According to LDA, the (110) face of As1 In2 P1 (I-42d) (4.2 Å film) has a theoretical direct band gap of 1.930 eV.

At the PBEsol level, the (11-20) face of C1 Ge1 Pb2 (R3m) (6.6 Å film) shows an average nearest-neighbor distance ⟨dNN⟩ of 2.251 Å, a height difference between the highest and lowest nuclei in the film of 5.111 Å and a minimum nearest-neighbour distance of 1.884 Å.

At the PET-OMat-S (machine-learned potential) level, the (100) surface of CdMnTe2 (Pmn21) (4.6 Å film) (remark: not the ground state) shows a surface energy σ of 0.2 J/m².

According to PET-OMat-S+D3(BJ) (machine-learned potential), Ga2 Se1 Te1 (R3m) has a volume of 27 Å^3/atom.